Calculated properties

[LAK ΔSCF on r2SCAN geometries] amorphous In-Ga-O with In:Ga = 2:1, In atom (neighbours O at 2.09, 2.15, 2.16, 2.23 and 2.27 Å; nearest metal Ga at 3.12 Å; 3.55 Å from the defect) at an O vacancy (charge +2; the missing O was bonded to 2 In and 1 Ga; nearest metals Ga at 2.0 Å, In at 2.2 Å, In at 2.6 Å, In at 3.0 Å and Ga at 3.4 Å) (remark: not checked against measurements; a learned potential made the glass; without the cell's charged background, about 0.2 eV higher per unit of positive charge): ΔBE(In 3d) relative to the In mean in the defect-free film = 0.23 eV
[r2SCAN ΔSCF] amorphous In-Ga-Zn-O (In:Ga:Zn = 5:1:6), In atom (with a share of the trapped electrons; neighbours O at 2.11, 2.16, 2.22, 2.34 and 2.42 Å; nearest metal In at 2.90 Å; 2.87 Å from the defect) at interstitial H (charge -1; as a hydroxyl; nearest metals Zn at 2.3 Å, Zn at 2.4 Å, Zn at 2.5 Å, In at 2.9 Å and Zn at 2.9 Å) (remark: not checked against measurements; a learned potential made the glass; it may ionize in a larger cell; metals trap two of the electrons, and in HSE06 such forms are almost never as stable as charge +1; includes a lasting rearrangement of the glass; without the cell's charged background, about 0.2 eV higher per unit of positive charge): ΔBE(In 3d) relative to the In mean in the defect-free film = -0.42 eV
[LAK ΔSCF on r2SCAN geometries] amorphous In-Ga-Zn-O (In:Ga:Zn = 3:2:1), In atom (with a share of the trapped electrons; neighbours O at 2.11, 2.13, 2.14, 2.16 and 2.46 Å; nearest metal In at 2.96 Å; 2.21 Å from the defect) at an O vacancy with one H 2.0 Å away (charge -1; as H on metal; the missing O was bonded to 3 In and 1 Ga; the metals nearest to the vacant site are Ga at 1.8 Å, In at 1.8 Å, In at 2.2 Å, In at 2.4 Å and Ga at 3.8 Å) (remark: not checked against measurements; a learned potential made the glass; it may ionize in a larger cell; metals trap two of the electrons, and in HSE06 such forms are almost never as stable as charge +1; without the cell's charged background, about 0.2 eV higher per unit of positive charge): ΔBE(In 3d) relative to the In mean in the defect-free film = -0.43 eV
[r2SCAN ΔSCF] amorphous In-Zn-O with In:Zn = 2:1, In atom (neighbours O at 2.12, 2.13, 2.15 and 2.18 Å; H at 1.79 Å; nearest metal Zn at 3.09 Å; 1.79 Å from the defect) at an O vacancy holding one H (charge +1; as H on metal; the missing O was bonded to 2 In and 1 Zn; nearest metals Zn at 1.8 Å, In at 2.1 Å, In at 2.6 Å, In at 3.7 Å and Zn at 3.8 Å) (remark: not checked against measurements; a learned potential made the glass; includes a lasting rearrangement of the glass; without the cell's charged background, about 0.2 eV higher per unit of positive charge): ΔBE(In 3d) relative to the In mean in the defect-free film = 0.20 eV
[LAK ΔSCF on r2SCAN geometries] amorphous form of In2O3, In atom (with a share of the trapped electrons; neighbours O at 2.07, 2.12, 2.17 and 2.50 Å; nearest metal In at 2.89 Å; 1.9 Å from the defect) at an O vacancy with one H 3.3 Å away (charge -1; as H on metal; the missing O was bonded to 3 In; the metals nearest to the vacant site are In at 1.4 Å, In at 1.9 Å, In at 2.3 Å, In at 3.1 Å and In at 3.8 Å) (remark: not checked against measurements; a learned potential made the glass; metals trap two of the electrons, and in HSE06 such forms are almost never as stable as charge +1; without the cell's charged background, about 0.2 eV higher per unit of positive charge): ΔBE(In 3d) relative to the In mean in the defect-free film = -0.42 eV
[LAK ΔSCF on r2SCAN geometries] amorphous In-Ga-O with In:Ga = 3:1, In atom (neighbours O at 2.07, 2.11, 2.12 and 2.14 Å; H at 1.88 Å; nearest metal Ga at 3.04 Å; 1.88 Å from the defect) at an O vacancy holding one H (charge +1; as H on metal; the missing O was bonded to 4 In; nearest metals In at 2.0 Å, In at 2.2 Å, In at 2.4 Å, In at 2.6 Å and In at 3.3 Å) (remark: not checked against measurements; a learned potential made the glass; without the cell's charged background, about 0.2 eV higher per unit of positive charge): ΔBE(In 3d) relative to the In mean in the defect-free film = 0.07 eV
[LAK ΔSCF on r2SCAN geometries] amorphous In-Zn-O with In:Zn = 5:1, In atom (neighbours O at 2.03, 2.06, 2.12, 2.23 and 2.40 Å; nearest metal In at 3.27 Å; 2.74 Å from the defect) at interstitial H (charge +1; as a hydroxyl; nearest metals In at 2.5 Å, In at 2.6 Å, In at 2.7 Å, In at 2.8 Å and In at 3.2 Å) (remark: not checked against measurements; a learned potential made the glass; without the cell's charged background, about 0.2 eV higher per unit of positive charge): ΔBE(In 3d) relative to the In mean in the defect-free film = 0.39 eV